Calculations on YRbS2 [No. 194] (+0.75% biaxial strain in the (10-10) plane) with r2SCAN yield an E_strained − E_unstrained of 0.892 meV/atom and a mean in-plane stress (negative in compression) of 0.689 GPa.
Calculations on CuNaC2 [No. 123] (+1% uniaxial strain along [100]) with MACE-MPA-0 (machine-learned potential) yield an E_strained − E_unstrained of 0.224 meV/atom and a uniaxial stress (tension positive) of 0.403 GPa.
With r2SCAN, we obtain for AlInSb2 [No. 160] (+0.75% biaxial strain in the (0001) plane) an E_strained − E_unstrained of 1.216 meV/atom and a mean in-plane stress (negative in compression) of 0.785 GPa.
With MACE-MPA-0 (machine-learned potential), we obtain for NiRu2W [No. 123] (+2% uniaxial strain along [001], other dimensions held) an E_strained − E_unstrained of 6.069 meV/atom and a uniaxial stress (tension positive) of 6.995 GPa.